Computed values

| Formula | Case | Functional | Remark | Shortest bond from adsorbate C to surface W [Å] | Shortest bond from adsorbate O to surface W [Å] | Shortest bond from adsorbate Mo to surface O [Å] | Largest change in Mo-C bond length on adsorption [Å] | Largest change in C-O bond length on adsorption [Å] |
|---|---|---|---|---|---|---|---|---|
| Mo(CO)6/(2×1)-O/W(110) with half a monolayer of threefold-site O | molecular adsorbate, areal density 0.88 nm⁻² | r2SCAN+rVV10 | at best metastable, as a reacted form is lower in r2SCAN+rVV10; a bond of the surface opens | 2.09 | 2.02 | 2.22 | 0.297 | 0.265 |